Computed values

- dissociative electron ionisation of isolated Pt(PF3)2 (products: Pt(PF3), PF3⁺, 2 e⁻): PBE0-D3(BJ)//ωB97X-D3(BJ) (remark: not checked against measurements) minimum energy thermochemically required for the reaction at 0 K 13.15 eV
- the gas-phase dissociative ionization e⁻ + RhF2(NH2) → RhF2 + NH2⁺ + 2 e⁻: CCSD(T)//ωB97X-D3(BJ) (remark: not checked against measurements; a ground state's spin is unsure) minimum energy thermochemically required for the reaction at 0 K 13.02 eV
- gas-phase dissociative electron attachment e⁻ + AlMe2(O2CH) → AlMe2 + O2CH⁻: ωB97M-V//ωB97X-D3(BJ) (remark: not checked against measurements) minimum energy thermochemically required for the reaction at 0 K 2.65 eV
- the gas-phase ion-pair formation e⁻ + COCl2 → ClCO⁺ + Cl⁻ + e⁻: B2GP-PLYP-D3(BJ)//ωB97X-D3(BJ) (remark: not checked against measurements) minimum energy thermochemically required for the reaction at 0 K 7.96 eV